Calculated properties

Crystal	Space group	Case	Theory	Result	expt.
monoclinic indium(II) selenide	-	+2.25% uniaxial strain parallel to [010]	PET-OMAD-S+D3(BJ) (machine-learned potential)	lowest optical phonon at the zone centre (negative if imaginary) 41.31 cm⁻¹	-
hexagonal-diamond Ge	P63/mmc	-1% uniaxial strain along [11-20]	PET-MAD-S 1.6 (machine-learned potential)	lowest optical phonon at the zone centre (negative if imaginary) 60.97 cm⁻¹	-
1T-TiSe2	P-3m1	at 2 GPa	vdW-DF-C09	lowest optical phonon at the zone centre (negative if imaginary) 139.0 cm⁻¹	-
MoSi2-type CuHf2	#139	[001] axis strained by +2.4%, remaining dimensions unchanged	DFT-PBEsol	lowest optical phonon at the zone centre (negative if imaginary) 121.6 cm⁻¹	-
orthorhombic carbon	#69	under +1.5% shear between [010] and [001]	rVV10	lowest optical phonon at the zone centre (negative if imaginary) 861.6 cm⁻¹	-
tetragonal Al2NiRh	#123	-	PET-OMat-S (machine-learned potential)	lowest optical phonon at the zone centre (negative if imaginary) 123.8 cm⁻¹	-
Hf2Ti5N7	C2/m	C2/m order with 52% unlike pairs	PET-OMat-S (machine-learned potential)	lowest optical phonon at the zone centre (negative if imaginary) 117.9 cm⁻¹	-
rhombohedral HgPbSeTe	#160	-	PET-MAD-S 1.6 (machine-learned potential)	lowest optical phonon at the zone centre (negative if imaginary) 43.32 cm⁻¹	-
gamma-magnesium dihydride	#60	biaxial ε∥ = +2%, (001) plane	DFT-PBE	lowest optical phonon at the zone centre (negative if imaginary) 169.7 cm⁻¹; mean electronic relative permittivity 4.002; long-wavelength refractive index (mean over directions) 2.001	unstrained MgH2 (P42/mnm): refractive index = 1.95 (at 589 nm, middle principal value)
orthorhombic AlFe2Sc3O9	#65	-	PET-OMat-S (machine-learned potential)	lowest optical phonon at the zone centre (negative if imaginary) -267.4 cm⁻¹	-
orthorhombic HgCd2S3	#44	biaxial ε∥ = -0.75%, (001) plane	DFT-PBEsol	lowest optical phonon at the zone centre (negative if imaginary) 31.93 cm⁻¹	-
CdZnTe2	P3m1	+1.5% biaxial strain in the (0001) plane	PET-OMAD-S (machine-learned potential)	lowest optical phonon at the zone centre (negative if imaginary) 34.73 cm⁻¹	-
K2TaNbO6	P4/mmm	-	DFT-PBE	lowest optical phonon at the zone centre (negative if imaginary) -213.6 cm⁻¹	-
rhombohedral ordered Sc0.5In0.5N	#166	biaxial ε∥ = +2%, (0001) plane	MACE-MPA-0 (machine-learned potential)	lowest optical phonon at the zone centre (negative if imaginary) 82.87 cm⁻¹	-
orthorhombic B3PAs2	#44	-	rev-vdW-DF2	lowest optical phonon at the zone centre (negative if imaginary) 181.6 cm⁻¹	-
monoclinic AlGaInN3	#8	-	SevenNet-0 (machine-learned potential)	lowest optical phonon at the zone centre (negative if imaginary) 134.6 cm⁻¹	-